Calculated properties

| Crystal | Case | Functional | VBM depth below vacuum [eV] |
|---|---|---|---|
| boron antimonide | sheet | PBE | 4.50 |